DFT results

Formula	System	Theory	Remark	Total electron-impact ionization cross section at 70 eV [Å²]	Total electron-impact ionization cross section at 100 eV [Å²]	Total electron-impact ionization cross section at 200 eV [Å²]	Total electron-impact ionization cross section at 500 eV [Å²]	Total electron-impact ionization cross section at 1000 eV [Å²]
gaseous FeBr(CO)3	name: bromotricarbonyliron	binary-encounter-Bethe (BEB) theory on Hartree-Fock orbitals with an ωB97M-V threshold	not checked against measurements; Hartree-Fock's electronic state may differ from DFT's; a ground state's spin is unsure	13.5	13.7	11.6	7.32	4.59
gaseous AuMe2	name: dimethylgold	binary-encounter-Bethe (BEB) theory on Hartree-Fock orbitals with an ωB97M-V threshold	not checked against measurements; Hartree-Fock's electronic state may differ from DFT's	12.0	11.8	9.51	5.68	3.47
gaseous Ga(SiMe3)Cl2	name: dichloro(trimethylsilyl)gallium	binary-encounter-Bethe (BEB) theory on Hartree-Fock orbitals with an ωB97M-V threshold	not checked against measurements	20.4	19.7	15.4	9.09	5.55
gaseous NbOF2	name: difluorooxoniobium	binary-encounter-Bethe (BEB) theory on Hartree-Fock orbitals with an ωB97M-V threshold	not checked against measurements; Hartree-Fock's electronic state may differ from DFT's	6.52	6.90	6.21	4.04	2.56
gaseous GeMe3(NSi2H6)	name: (disilylamino)trimethylgermane	binary-encounter-Bethe (BEB) theory on Hartree-Fock orbitals with an ωB97M-V threshold	not checked against measurements	21.7	20.8	16.0	9.14	5.47
gaseous TeF2	name: tellurium difluoride	binary-encounter-Bethe (BEB) theory on Hartree-Fock orbitals with an ωB97M-V threshold	not checked against measurements	5.87	5.90	4.97	3.09	1.92
gaseous InH2Me	name: dihydrido(methyl)indium	binary-encounter-Bethe (BEB) theory on Hartree-Fock orbitals with an ωB97M-V threshold	not checked against measurements	8.03	7.78	6.24	3.77	2.33
gaseous GaBr3(NCMe)	name: (acetonitrile)tribromogallium	binary-encounter-Bethe (BEB) theory on Hartree-Fock orbitals with an ωB97M-V threshold	not checked against measurements	20.3	19.4	15.0	8.78	5.36